First-principles data

HSE06 gives Ru_Mn in C38-type manganese aluminum germanide (sublattice concentration 1/8) (remark: doubtful: it includes the strain energy of another functional's geometry) a ΔE_sub of -1.42 eV. r2SCAN predicts that CaRh₂Si₂ (No. 139) has a DOS within ~0.4 eV of EF of 0.327 states/eV per atom.